Computed values

Q: What does MACE-MPA-0 (machine-learned potential) give for TiCo5 (#8) ((010) biaxial strain, ε = +1.5%)?
A: The energy difference ΔE with respect to the unstrained lattice is 4.181 meV atom⁻¹ and the mean in-plane stress σ∥ (positive = tensile) is 3.845 GPa.

Q: What does MACE-MPA-0+D3(BJ) (machine-learned potential) give for Zn5S3Se2 (#160) (-1.5% strain applied along the [0001] axis)?
A: The energy difference ΔE with respect to the unstrained lattice is 1.651 meV atom⁻¹ and the σ_uniaxial (tensile > 0) is -1.686 GPa.

Q: What does PBEsol+D3(BJ) give for Ga8Se5S3 (#156) ((0001) biaxial strain, ε = +1%)?
A: The energy difference ΔE with respect to the unstrained lattice is 1.541 meV atom⁻¹ and the mean in-plane stress σ∥ (positive = tensile) is 1.231 GPa.

Q: What does r²SCAN give for BaSr3O8 (#69) (-2% strain applied along the [001] axis)?
A: The energy difference ΔE with respect to the unstrained lattice is 4.152 meV atom⁻¹ and the σ_uniaxial (tensile > 0) is -4.115 GPa.

Q: What does r²SCAN give for Sn5STe4 (#44) ((100) biaxial strain, ε = -1.5%)?
A: The energy difference ΔE with respect to the unstrained lattice is 3.454 meV atom⁻¹ and the mean in-plane stress σ∥ (positive = tensile) is -1.180 GPa.

Q: What does r²SCAN give for Ba2ZnBi2 (#72) (-2.4% strain applied along the [010] axis)?
A: The energy difference ΔE with respect to the unstrained lattice is 4.771 meV atom⁻¹ and the σ_uniaxial (tensile > 0) is -1.663 GPa.

Q: What does CHGNet 0.3.0 (machine-learned potential) give for Ti4CoNiAl5 (#6) (-3% (010) biaxial strain, out-of-plane dimension fixed)?
A: The energy difference ΔE with respect to the unstrained lattice is 24.65 meV atom⁻¹ and the mean in-plane stress σ∥ (positive = tensile) is -8.944 GPa.

Q: What does HSE06 give for CsCl-type PdAl ((001) biaxial strain, ε = +1.6%) (remark: doubtful: the k-mesh, or the interpolation on it, may be too coarse)?
A: The energy difference ΔE with respect to the unstrained lattice is 5.137 meV atom⁻¹ and the mean in-plane stress σ∥ (positive = tensile) is 3.388 GPa.

Task: estimate the MACE-MPA-0 (machine-learned potential) result for FePt2Ni (#123) (-0.5% strain applied along the [100] axis).
Answer: energy difference ΔE with respect to the unstrained lattice 0.189 meV atom⁻¹ and σ_uniaxial (tensile > 0) -0.895 GPa

Task: estimate the BEEF-vdW result for In2AsP (#123) ([001]–[110] shear strain: +1.5%) (remark: doubtful: the k-mesh, or the interpolation on it, may be too coarse).
Answer: energy difference ΔE with respect to the unstrained lattice 0.205 meV atom⁻¹ and τ_shear 0.245 GPa

Task: estimate the PET-MAD-S 1.6 (machine-learned potential) result for Pb3CdSe4 (#123) (-3% strain applied along the [110] axis).
Answer: energy difference ΔE with respect to the unstrained lattice 9.426 meV atom⁻¹ and σ_uniaxial (tensile > 0) -3.785 GPa

Task: estimate the LDA result for CdI2-type SiS2 (P-3m1) (+2.25% shear strain between [0001] and [1-100]).
Answer: energy difference ΔE with respect to the unstrained lattice 0.329 meV atom⁻¹ and τ_shear 0.238 GPa

Task: estimate the rigid-ion Morse (force field) result for Rh2O3(II)-type Fe2O3 (#60) (-2.25% (100) biaxial strain, out-of-plane dimension fixed).
Answer: energy difference ΔE with respect to the unstrained lattice 17.77 meV atom⁻¹ and mean in-plane stress σ∥ (positive = tensile) -14.45 GPa

Task: estimate the PET-OMat-S (machine-learned potential) result for Nb5Ir7 (#25) (+3.6% (001) biaxial strain, out-of-plane dimension fixed).
Answer: energy difference ΔE with respect to the unstrained lattice 66.99 meV atom⁻¹ and mean in-plane stress σ∥ (positive = tensile) 16.92 GPa

Q: What does HSE06 give for Sr2PtAl (#160) ((0001) biaxial strain, ε = +2.4%) (remark: doubtful)?
A: The energy difference ΔE with respect to the unstrained lattice is 10.16 meV atom⁻¹.

Q: What does SevenNet-l3i5 (machine-learned potential) give for Hf2Ti2Al3 (#191) (+3% strain applied along the [1-100] axis)?
A: The energy difference ΔE with respect to the unstrained lattice is 7.275 meV atom⁻¹ and the σ_uniaxial (tensile > 0) is 4.206 GPa.

Task: estimate the PBEsol result for CaCdNb4O12 (#12) (-1.5% axial strain along [010] at fixed cross-section).
Answer: energy difference ΔE with respect to the unstrained lattice 2.777 meV atom⁻¹ and σ_uniaxial (tensile > 0) -4.158 GPa

Task: estimate the PET-MAD-S 1.6 (machine-learned potential) result for In2CO (#166) ((0001) biaxial strain, ε = +1.6%).
Answer: energy difference ΔE with respect to the unstrained lattice 5.676 meV atom⁻¹ and mean in-plane stress σ∥ (positive = tensile) 3.813 GPa

Task: estimate the r²SCAN result for K2PbCd2Te4 (#12) (-2% strain applied along the [100] axis).
Answer: energy difference ΔE with respect to the unstrained lattice 1.947 meV atom⁻¹ and σ_uniaxial (tensile > 0) -0.808 GPa

Task: estimate the PET-OMAD-S (machine-learned potential) result for wurtzite GaAs ((11-20) biaxial strain, ε = +1.5%).
Answer: energy difference ΔE with respect to the unstrained lattice 4.383 meV atom⁻¹ and mean in-plane stress σ∥ (positive = tensile) 2.005 GPa

Task: estimate the PET-OMat-S (machine-learned potential) result for PtNiCu2Al6 (P3m1) (+1% biaxial strain in the (0001) plane, other dimensions held).
Answer: energy difference ΔE with respect to the unstrained lattice 2.516 meV atom⁻¹ and mean in-plane stress σ∥ (positive = tensile) 2.619 GPa

Q: What does rVV10 give for r-BN (R3m) (+1.5% shear strain between [1-100] and [11-20])?
A: The energy difference ΔE with respect to the unstrained lattice is 2.167 meV atom⁻¹ and the τ_shear is 5.135 GPa.

Task: estimate the PET-OMAD-S+D3(BJ) (machine-learned potential) result for hexagonal Al4SiC4 ((0001) biaxial strain, ε = -2%).
Answer: energy difference ΔE with respect to the unstrained lattice 13.54 meV atom⁻¹ and mean in-plane stress σ∥ (positive = tensile) -10.38 GPa

Q: What does HSE06 give for SiSn (#164) (+2% strain applied along the [11-20] axis)?
A: The energy difference ΔE with respect to the unstrained lattice is 3.779 meV atom⁻¹ and the σ_uniaxial (tensile > 0) is 2.237 GPa.